amorphous Ga-Zn oxide (Ga:Zn = 2:1), Ga atom (bonded to 4 O; to 5 O without the defect; 3.90 Å from the defect) at interstitial H (charge -1; as H on metal; nearest metals Ga at 1.6 Å, Zn at 2.1 Å, Ga at 2.3 Å, Ga at 2.9 Å and Ga at 3.1 Å)
functional: DFT (r2SCAN)
remark: such values missed their lab check; a learned potential made the glass; usually not the lowest form at this charge; includes a lasting rearrangement of the glass
quadrupole coupling C_Q of ⁷¹Ga: 10.0 MHz
field-gradient asymmetry η: 0.51